First-principles data

Mg2Zn2SnSiO8 (Imm2, orthorhombic) by DFT-r2SCAN => ε(0) 12.0
CaCdC2O6 (R-3, rhombohedral) by DFT-PBEsol => ε(0) 9.3
vacancy-ordered double perovskite Cs2PtCl6 (Fm-3m, cubic) by DFT-PBEsol => ε(0) 5.7
rock-salt AgCl (Fm-3m, cubic) by DFT-PBE => ε(0) 15.4 [observed: static permittivity = 11.2 (298 K)]
YBiV2O8 (I-4m2, tetragonal) by DFT-PBEsol => ε(0) 19.7
CaMg3F8 (Pm-3m, cubic) by DFT-PBE => ε(0) 13.2
SnPbI4 (P2/m) by PBE+D3(BJ) => ε(0) 19.4
In3AlGa2N6 (P31m, trigonal) by DFT (LDA) (remark: doubtful) => ε(0) 11.9